{"formula": "the reaction H2* → 2 H* on Ni(111)", "xc": "optB88-vdW//rev-vdW-DF2", "remark": "the same calculation in rev-vdW-DF2 missed its lab check; it probably has a faster way to split", "barrier height from the adsorbed reactant to the transition state [eV]": 0.10, "TS energy vs. gas-phase reactant [eV]": -0.09}
{"formula": "Si + Tc system (two neutral atoms in free space)", "case": "state: lowest found, energy reference: free atoms", "xc": "scalar-relativistic PBE0", "remark": "not checked against measurements", "E_int at R = 1.1 Å [eV]": 62.39, "E_int at R = 1.2 Å [eV]": 38.86, "E_int at R = 1.3 Å [eV]": 23.52, "E_int at R = 1.4 Å [eV]": 13.80, "E_int at R = 1.5 Å [eV]": 7.122, "E_int at R = 1.6 Å [eV]": 2.734}